Calculated properties

According to DFT-HSE06, α-GeTe (-2.4% biaxial strain in the (0001) plane, other dimensions held) (remark: doubtful: the step to a band edge, which was taken from another method's bands, may not hold here) has a calculated minimum direct band gap of 0.483 eV.